Calculated properties

| Formula | Case | Method | Remark | Minimum energy thermochemically required for the reaction at 0 K [eV] |
|---|---|---|---|---|
| gas-phase dissociative ionization e⁻ + 1,2,4,5-C6H2F4 → C6HF4⁺ (SMILES Fc1[c]c(F)c(F)cc1F) + H + 2 e⁻ | parent molecule: 1,2,4,5-tetrafluorobenzene | PBE0-D3(BJ)//ωB97X-D3(BJ) | a ground state's spin is unsure | 14.15 |
| gas-phase dissociative electron attachment e⁻ + InMe(OH) → InMe⁻ + OH | - | r²SCAN-D4//ωB97X-D3(BJ) | not checked against measurements | 2.29 |
| gas-phase dissociative ionization e⁻ + SnMe3(CF3) → SnMe2(CF3)⁺ + CH3 + 2 e⁻ | - | r²SCAN-D4//ωB97X-D3(BJ) | not checked against measurements | 9.90 |
| SiHI⁺ + I + 2e⁻ channel in electron ionization of gaseous SiHI2 | - | B2GP-PLYP-D3(BJ)//ωB97X-D3(BJ) | not checked against measurements | 10.61 |
| gas-phase dissociative ionization e⁻ + AlF3(NCMe) → AlF3 + MeCN⁺ + 2 e⁻ | NCMe: acetonitrile | r²SCAN-D4//ωB97X-D3(BJ) | not checked against measurements | 13.08 |
| the gas-phase dissociative electron attachment e⁻ + CF3CH2CHF2 → CHF2CH2 + CF3⁻ | parent molecule: 1,1,1,3,3-pentafluoropropane | CCSD(T)//ωB97X-D3(BJ) | not checked against measurements | 2.52 |
| gas-phase dissociative ionization e⁻ + Ta(OEt)2 → Ta(OEt) + OEt⁺ (rearranged) + 2 e⁻ | - | B2GP-PLYP-D3(BJ)//ωB97X-D3(BJ) | not checked against measurements; a ground state's spin is unsure; spin-contaminated | 11.93 |
| the gas-phase dissociative ionization e⁻ + SnCl2(NCMe) → SnCl2⁺ + MeCN + 2 e⁻ | NCMe: acetonitrile | r²SCAN-D4//ωB97X-D3(BJ) | not checked against measurements | 10.45 |
| the gas-phase dissociative electron attachment e⁻ + RhH(CO)3 → Rh(CO)3 + H⁻ | - | PBE0-D3(BJ)//ωB97X-D3(BJ) | not checked against measurements | 2.33 |
| W(OH)⁺ + F + 2e⁻ channel in electron ionization of gaseous WF(OH) | - | r²SCAN-D4//ωB97X-D3(BJ) | not checked against measurements; a ground state's spin is unsure | 13.38 |
| TeO2⁺ + Br + 2e⁻ channel in electron ionization of gaseous TeO2Br | - | CCSD(T)//ωB97X-D3(BJ) | not checked against measurements; spin-contaminated | 11.48 |
| Cl⁺ fragment ion production via e⁻ + TeCl(NCO) → Te(NCO) + Cl⁺ + 2e⁻ in the gas phase | - | PBE0-D3(BJ)//ωB97X-D3(BJ) | not checked against measurements | 15.55 |
| gas-phase ion-pair formation e⁻ + Al(Me-amd) → Al⁺ + Me-amd⁻ + e⁻ | Me-amd: N,N'-dimethylacetamidinato | r²SCAN-D4//ωB97X-D3(BJ) | not checked against measurements | 8.76 |
| dissociative ionization of gaseous SiF2(OH)2 by electron impact to give SiF2(OH) + OH⁺ + 2 e⁻ | - | ωB97M-V//ωB97X-D3(BJ) | not checked against measurements | 18.92 |
| gas-phase dissociative ionization e⁻ + WOCl4(NHMe2) → WOCl3(NHMe2) + Cl⁺ + 2 e⁻ | - | B2GP-PLYP-D3(BJ)//ωB97X-D3(BJ) | not checked against measurements | 15.36 |
| gas-phase reaction e + IO → I⁺ + O + 2e | - | CCSD(T)//ωB97X-D3(BJ) | not checked against measurements | 12.48 |
| gas-phase dissociative ionization e⁻ + CoMe(CO) → CoMe⁺ + CO + 2 e⁻ | - | ωB97M-V//ωB97X-D3(BJ) | not checked against measurements | 8.82 |
| Cl⁺ fragment ion production via e⁻ + SiHFClBr → SiHFBr + Cl⁺ + 2e⁻ in the gas phase | - | CCSD(T)//ωB97X-D3(BJ) | not checked against measurements | 17.72 |
| the gas-phase dissociative electron attachment e⁻ + Ca(allyl)2 → Ca(allyl)⁻ + allyl | - | CCSD(T)//ωB97X-D3(BJ) | not checked against measurements | 1.65 |
| the gas-phase dissociative electron attachment e⁻ + SnH3Br → SnH3 + Br⁻ | - | B2GP-PLYP-D3(BJ)//ωB97X-D3(BJ) | not checked against measurements | 0.17 |
| ionizing electron–Te(OH) collision yielding OH⁺ + Te + 2e in the gas phase | - | PBE0-D3(BJ)//ωB97X-D3(BJ) | not checked against measurements | 15.55 |
| electron-impact fragmentation of Al(CF3)Cl gas into the cation Al(CF3)⁺ and the atomic anion Cl⁻ | - | ωB97M-V//ωB97X-D3(BJ) | not checked against measurements | 8.31 |
| gas-phase dissociative ionization e⁻ + SiMeI2 → SiMeI⁺ + I + 2 e⁻ | - | B2GP-PLYP-D3(BJ)//ωB97X-D3(BJ) | not checked against measurements | 10.17 |
| gas-phase dissociative ionization e⁻ + ZnMe(NEt2) → Zn(NEt2)⁺ + CH3 + 2 e⁻ | - | ωB97M-V//ωB97X-D3(BJ) | not checked against measurements | 10.41 |
| dissociative ionization of gaseous MnCl(CO)2 by electron impact to give MnCl(CO) + CO⁺ + 2 e⁻ | - | CCSD(T)//ωB97X-D3(BJ) | not checked against measurements; spin-contaminated | 14.63 |
| the gas-phase dissociative ionization e⁻ + BMe(OH2) → BMe + H2O⁺ + 2 e⁻ | - | ωB97M-V//ωB97X-D3(BJ) | not checked against measurements | 12.65 |
| reaction ZrO(OH)2(g) + e⁻ → Zr(OH)2(g) + O⁻(g) | - | r²SCAN-D4//ωB97X-D3(BJ) | not checked against measurements; a ground state's spin is unsure | 6.01 |
| gas-phase dissociative electron attachment e⁻ + Hf(iPr)(OMe)3 → Hf(iPr)(OMe)2 + OCH3⁻ | - | PBE0-D3(BJ)//ωB97X-D3(BJ) | not checked against measurements | 3.80 |
| e + WF4(NH2) → NH2 + WF4+ + 2e (dissociative ionization, gas phase) | - | B2GP-PLYP-D3(BJ)//ωB97X-D3(BJ) | not checked against measurements | 12.61 |
| gas-phase dissociative ionization e⁻ + C5Me5H → C5Me5⁺ + H + 2 e⁻ | parent molecule: pentamethylcyclopentadiene | ωB97M-V//ωB97X-D3(BJ) | - | 10.13 |
| e + Ge(SiH3)4 → SiH3 + Ge(SiH3)3+ + 2e (dissociative ionization, gas phase) | - | ωB97M-V//ωB97X-D3(BJ) | not checked against measurements | 10.01 |
| the gas-phase ion-pair formation e⁻ + SiMe2(OSiMe3)2 → (CH3)2SiOSi(CH3)2OSi(CH3)3⁺ + CH3⁻ + e⁻ | parent molecule: octamethyltrisiloxane | PBE0-D3(BJ)//ωB97X-D3(BJ) | not checked against measurements | 9.51 |